First-principles data

Task: estimate the HISS+SOC result for PbGeTeO6 (11-20) (P312) (d_slab = 5.1 Å).
Answer: calculated band gap 5.19 eV

Q: What does DFT-PBEsol give for Rb_Cs in Cs2VCl4Br2 (I4/mmm) (1 of 8 replaced)?
A: The density of states within about 0.4 eV of the Fermi level is 0.451 states/eV per atom, the spin polarisation near the Fermi level is 99.16 %, the net spin moment of the cell is 4 μB and the largest spin moment on one atom is 0.977 μB.

Task: estimate the DFT-r2SCAN result for neutral V_Au (next to 1 Au, 1 Cu and 6 Sn) in AuCuInSn3 (P3m1) (supercell size: 36 atoms, reference: pure elements).
Answer: formation energy 0.60 eV

Q: What does DFT-HSE06 give for SnSbTe3 (P21/m) (remark: doubtful: it includes the strain energy of another functional's geometry)?
A: The formation energy is -0.15 eV per atom.